First-principles data

Q: What does r²SCAN+rVV10 give for polar orthorhombic (Pca21) HfO2 with Y on 6.25% of the cation sites and compensating vacancies on 1.56% of the O sites ((111) film at -3% biaxial strain, one quasi-random Hf30Y2O63 cell)?
A: The ⟨Z*⟩ of Y is 3.98 e, the ⟨Z*⟩ of Hf is 5.17 e and the ⟨Z*⟩ of O is -2.59 e.

Q: What does r²SCAN+rVV10 give for ZrO₂:(Y,Nb) in the polar Pca2₁ phase, on 3.12% and 3.12% of cation sites respectively (unstressed, disorder represented by a single Zr₃₀YNbO₆₄ quasirandom cell)?
A: The ⟨Z*⟩ of Y is 4.05 e, the ⟨Z*⟩ of Zr is 5.38 e, the ⟨Z*⟩ of Nb is 6.26 e and the ⟨Z*⟩ of O is -2.68 e.